- an O vacancy near the interface of amorphous HfO2 on amorphous SiO2 (model 2), 1.0 Å into the amorphous HfO2 from interface 1, total charge 0, reaction: the O vacancy + H2 → 2 H on its cations: HISS + transition-state theory with a kT/h prefactor (remark: one path at one site in one model; the H2 is bound to the site; not checked against measurements) log10 of the zero-point-corrected reverse rate per second (at 125 °C) -5.8, log10 of the zero-point-corrected reverse rate per second (at 400 °C) 2.1